According to DFT (r2SCAN), a neutral vacancy on the Lu sublattice (V_Lu) in scheelite-type LuPO4 (24 atoms/cell) has a cell spin magnetic moment of 3 Bohr magnetons and a largest on-site spin moment of 0.360 Bohr magnetons.
According to DFT-PBEsol, rhombohedral AuBi2Te in R-3m (remark: doubtful: it relaxed to a cell whose proportions differ from the given one's by over 8%) has a single-crystal elastic constant C13 of 68.58 GPa, a single-crystal elastic constant C33 of 92.04 GPa, a single-crystal elastic constant C44 of 33.81 GPa, a ν (Hill average) of 0.397, a polycrystalline P-wave velocity of 2.790 km s⁻¹ and a polycrystalline shear wave velocity of 1.155 km s⁻¹.
According to r²SCAN+rVV10, neutral antisite S on the Se sublattice (S_Se) in orthorhombic Pb4S3Se in Pmmm (32 atoms/cell) has a computed largest E_g near the Fermi energy of 0.552 eV and a computed HOMO-LUMO gap of 0.552 eV.
At the DFT-PBEsol level, Ni substituting for Pt (site 2 of 3) in Ca2MgPt4Ge3 in C222 (1 in 12) (remark: doubtful: the cells may differ in a second way, such as a distortion that only some of them made, so their differences needn't come from the stated change) shows a DOS within ~0.4 eV of E_F of 0.517 states/eV per atom.
At the DFT (r2SCAN) level, a neutral Pt vacancy in PtAu in P4/nmm (36-atom cell, Pt-rich) shows a defect formation energy of 0.9 eV.
At the DFT (LDA) level, monoclinic Cu4Cd2SnSiS2Se6 in Cm (remark: doubtful: it includes the strain energy of another functional's geometry) shows an enthalpy of formation of -0.4 eV/atom.
According to DFT-PBEsol, a (010)-oriented surface of orthorhombic Hf2ZrIrAu2Al3 in Amm2 (11.6 Å thin film) has a surface energy per unit area of 2.0 J/m².
According to HISS, a neutral N-on-Zn antisite in V2ZnN in P63/mmc (32-atom cell) has a DOS within ~0.4 eV of E_F of 0.393 states/eV per atom.
At the SCAN+rVV10 level, trigonal Ba6PtNi in P-31c shows a DOS within ~0.4 eV of E_F of 0.813 states/eV per atom.
At the DFT-PBEsol level, a (010)-oriented surface of orthorhombic RuIrCo4 in Amm2 (7.8 Å thin film) shows a magnetic moment of 1.2 Bohr magnetons per atom.
At the HSEsol level, a (010)-oriented surface of monoclinic Ge2Sb2SeTe4 in Cm (11.8 Å thin film) shows an ionization potential of 5.0 eV.
At the hybrid DFT (HSE06) level, a (100)-oriented surface of tetragonal BaIrGe in P4/nmm (10.5 Å thin film) shows a DOS within ~0.2 eV of E_F of 0.453 states/eV per atom.
At the r²SCAN+SOC level, Ga3B2P3Sb2 in R3m shows a DOS within ~0.4 eV of E_F of 0.111 states/eV per atom.
At the TM level, a neutral vacancy on the Ge sublattice (V_Ge) (next to 6 Pt and 1 Ru) in orthorhombic RuPt4NiGe4 in Amm2 (supercell size: 30 atoms, reference: pure elements) (remark: doubtful: it includes the strain energy of another functional's geometry) shows a defect formation energy of 3.0 eV.
According to hybrid DFT (HSE06), the (11-20) surface of HgZn2S3 in P3m1 (7.8 Å film) has a computed electronic band gap of 2.6 eV.
According to r²SCAN+SOC, a (100)-oriented surface of orthorhombic Sc3Ir2Cu in Cmmm (6.8 Å thin film) has a WF of 3.8 eV.
At the DFT-PBEsol level, a (101)-oriented surface of tetragonal BaBe2N2 in I4/mcm (7.0 Å thin film) shows a computed min. direct gap of 1.535 eV.
At the rVV10 level, TaSnS4 in P21/m shows a DOS within ~0.4 eV of E_F of 0.276 states/eV per atom.
According to MACE-MPA-0 (machine-learned potential), monoclinic SrPb2C3O9 in C2 has a mean atomic volume of 15 Å^3/atom.
According to DFT-PBEsol, tetragonal Nb5Se4 in I4/m has a mean atomic volume of 18 Å^3/atom.
According to DFT-PBEsol, a (100)-oriented surface of orthorhombic Co3Si in Cmcm (9.3 Å thin film) has a WF of 4.9 eV.
According to DFT (r2SCAN), rhombohedral NaAg3ZrSe3S in R3m has an enthalpy of formation of -0.8 eV/atom.
At the DFT (LDA) level, Sb substituting for vanadium (Sb_V) (site 1 of 2) in triclinic W2V2S7Se in P1 (1 out of 4) shows a DOS within ~0.4 eV of E_F of 0.391 states/eV per atom, a cell spin magnetic moment of 0.000 Bohr magnetons and a largest on-site spin moment of 0.000 Bohr magnetons.
At the DFT (r2SCAN) level, Tl substituting for Cs (Tl_Cs) in triclinic Cs2Hg3I8 in P1 (1 out of 4) shows a substitutional energy of 2.3 eV.
According to N12, Zn substituting for W (Zn_W) in orthorhombic WP2 in Cmc21 (1 out of 12) (remark: doubtful: it includes the strain energy of another functional's geometry) has a substitutional energy of 3.4 eV.
At the r²SCAN+SOC level, tetragonal Sc3VRu4 in P4/mmm (remark: doubtful: it includes the strain energy of another functional's geometry) shows an enthalpy of formation of -0.6 eV/atom.
According to DFT-PBEsol, Mo substituting for W (Mo_W) (site 1 of 3) in orthorhombic VW3N4 in Pmm2 (1 out of 12) has a DOS within ~0.4 eV of E_F of 0.503 states/eV per atom.
According to r²SCAN+SOC, orthorhombic NbWB in Cmcm has an enthalpy of formation of -0.5 eV/atom.
At the vdW-DF2 level, Te substituting for Se in Hf2SnS5Se in P3m1 (1 in 4) (remark: doubtful: it includes the strain energy of another functional's geometry) shows a substitutional energy of 1.0 eV.
At the hybrid DFT (HSE06) level, a neutral vacancy on the O sublattice (v_O) (site 4 of 8) in monoclinic TiV3O8 in Pm (24 atoms/cell) shows a computed largest E_g near the Fermi energy of 1.392 eV, a computed HOMO-LUMO gap of 0.613 eV, a cell spin magnetic moment of 8 Bohr magnetons and a largest on-site spin moment of 1.439 Bohr magnetons.
At the r²SCAN+D3(BJ) level, Br substituting for I (Br_I) in hexagonal Ti2Cl3I3 in P-62m (1 out of 9) shows a cell parameter a of 6.934 Å, a c lattice constant of 6.031 Å, a mean dopant-site bond length (CN = 2) of 2.605 Å and a change in average atomic volume of -1.742 %.
At the r²SCAN+rVV10 level, a neutral As vacancy (next to 5 Sc and 1 Ti) in Sc4TiAs5 in I4/m (40-atom cell) shows a DOS within ~0.4 eV of E_F of 0.364 states/eV per atom.